Calculated properties

* perovskite-structured PbTiO3, (111) film, in-plane biaxial strain of +2%, s.g. Cm, pseudocubic lattice vectors a ≤ b ≤ c, one domain, T = 0 K, at fixed strain: LDA (remark: the same calculation in r2SCAN+rVV10 missed its lab check; the cell is polar, so this may be a frozen ferroelectric's response) lowest principal value of the static dielectric constant κ 31.8, second-largest principal static dielectric constant 191, static dielectric constant κ along the highest-permittivity principal axis 405